compound; symmetry; case; method; remark; result
Cu2InAlSSe3; P1, no. 1; neutral Cu-on-Al antisite defect, 40-atom simulation cell; r2SCAN; doubtful: the moment doesn't fit the electron count, so bands are partly filled on this k-mesh; "net spin moment of the cell 1.109 μB; largest spin moment on one atom 0.155 μB"
Pt2Si; P31m; -; PBEsol; -; density of states within about 0.4 eV of the Fermi level 0.219 states/eV per atom
Pt2Te3; C2/m, no. 12; Al-for-Pt substitution (next to 3 Pt and 3 Te), 1/12 substitution; HSE06; -; substitution energy 0.5 eV
(100) AgAl surface; P4/nmm, no. 129; 4.3 Å slab; r2SCAN; -; surface energy 1.1 J/m2
(110) Ti2ZnAl surface; P4/mmm, no. 123; 7.9 Å slab; HSE06; doubtful: it includes the strain energy of another functional's geometry; surface energy 1.9 J/m2
TiVAl2; P4/mmm, no. 123; neutral Al-site vacancy, 36-atom simulation cell; PBEsol; -; density of states within about 0.4 eV of the Fermi level 0.835 states/eV per atom
ordered WSe0.5Te1.5; Pm, no. 6; -; rVV10; -; energy of formation -0.1 eV/atom
NaBTiO4; I-4, no. 82; Sr-for-Na substitution, 1/5 substitution; DD-r2SCANH; -; "computed gap between filled and empty levels 4.379 eV; net spin moment of the cell 1 μB; largest spin moment on one atom 0.759 μB"
(001) RhNi4 surface; I4/mmm, no. 139; 8.7 Å slab; PBEsol+DMFT; -; "largest lasting moment of a d shell in the paramagnet 0.809 μB; largest instantaneous moment of a d shell 1.264 μB; mass enhancement of the quasiparticles 5.898"
(001) ZrTa8Nb2 surface; C2/m, no. 12; 7.1 Å slab; PBEsol; -; work function 3.9 eV
cadmium cyanamide; R-3m, no. 166; Se-for-Cd substitution, 1/8 substitution; PBEsol; -; "lattice constant a 3.528 Å; lattice constant c 14.51 Å; mean distance from the doped site to its 6 nearest neighbours 2.444 Å; change in volume per atom 0.964 %"
TaNiGe; P-62m; neutral Ge vacancy (next to 3 Ni and 6 Ta), 27-atom cell; LDA; -; density of states within about 0.4 eV of the Fermi level 0.740 states/eV per atom
(100) YAuCuSi2 surface; I-4m2, no. 119; 10.1 Å slab; HSE06; doubtful: it includes the strain energy of another functional's geometry; surface energy 1.5 J/m2
Mg4CuIn; C2/c, no. 15; -; r2SCAN+rVV10; -; density of states within about 0.4 eV of the Fermi level 0.337 states/eV per atom
Sr2Zn3O5; Immm, no. 71; neutral O-site vacancy (site 3 of 3), 50-atom simulation cell; r2SCAN; -; "mean outward shift of the defect site's first shell of neighbours -0.111 Å; largest shift of a host atom 0.249 Å"
(100) Ag3Cu surface; P4/nmm, no. 129; 4.3 Å slab; r2SCAN+SOC; -; density of states within about 0.2 eV of the Fermi level 0.267 states/eV per atom
(11-20) AuInSb surface; P3m1, no. 156; 6.1 Å slab; SOGGA; doubtful: it includes the strain energy of another functional's geometry; surface energy 0.7 J/m2
BaLa2ZnS5; I4/mcm, no. 140; Cd-for-Zn substitution, 1/4 substitution; r2SCAN; -; "lattice constant a 8.017 Å; lattice constant c 13.84 Å; mean distance from the doped site to its 4 nearest neighbours 2.435 Å; change in volume per atom 1.432 %"
In2Al2P3As; Cm; neutral Al vacancy (next to 1 As and 3 P), 32-atom cell, from the pure elements; PET-OMAD-S (machine-learned potential); -; defect formation energy 2.6 eV
(100) ZrPS surface; P4/nmm, no. 129; 5.3 Å slab; PBEsol; -; computed band gap 0.0 eV
MnFeAu4Pd3; Cm; -; PET-OMat-S (machine-learned potential); -; volume 16 Å³/atom
Sc2V2Ge2N; I4/mmm, no. 139; -; r2SCAN; -; "lattice constant a 3.904 Å; lattice constant c 13.98 Å"
ZrNi5Zn7; C2; neutral Zn-on-Ni antisite (11-fold site), 26-atom cell; HSE06; -; density of states within about 0.4 eV of the Fermi level 0.393 states/eV per atom
(10-10) TiCoAl surface; P63/mmc, no. 194; 7.2 Å slab; EAM (force field); -; surface energy 1.6 J/m2
InSn5; -; (010)-oriented slab, ~14 Å slab cut parallel to the {110} planes of the tetragonal parent structure; PBEsol; -; work function 4.0 eV
(110) MnRhNiGa surface; F-43m, no. 216; 8.3 Å slab; r2SCAN; -; "mean distance to the nearest neighbour 2.506 Å; distance between the film's outermost nuclei 6.531 Å; shortest distance between two atoms 2.426 Å"
CrCo3; Pm-3m, no. 221; Mn-for-Cr substitution, 1/8 substitution; MS1; -; "density of states within about 0.4 eV of the Fermi level 0.750 states/eV per atom; spin polarisation near the Fermi level -7.22 %; net spin moment of the cell 36.77 μB; largest spin moment on one atom 3.227 μB"
NbW2MoTe8; Pmm2, no. 25; -; r2SCAN+rVV10; doubtful: the average over energy may be far from the value at the Fermi level itself, and can even change the other way; density of states within about 0.4 eV of the Fermi level 0.320 states/eV per atom
Ti2GaC; R-3m, no. 166; -; PET-MAD-S 1.6 (machine-learned potential); -; "shear modulus (Hill average) 99.01 GPa; Young's modulus (Hill average) 240.0 GPa; elastic constant C11 279.4 GPa; elastic constant C12 69.24 GPa; elastic constant C13 62.80 GPa; elastic constant C33 303.1 GPa"
η2-AlCu; -; Hg-for-Al substitution (next to 5 Al and 6 Cu), 1/15 substitution; SevenNet-l3i5 (machine-learned potential); -; substitution energy 0.7 eV
Ga3Al5PAs7; Pm; neutral Al vacancy (site 3 of 5), 32-atom cell, from the pure elements; r2SCAN; doubtful: it includes the strain energy of another functional's geometry; defect formation energy 4.6 eV
bismuth metasilicate; Cmc21, no. 36; Ge-for-Si substitution, 1/4 substitution; PBEsol+D3; -; "computed widest gap near the Fermi level 2.663 eV; computed gap between filled and empty levels 2.663 eV"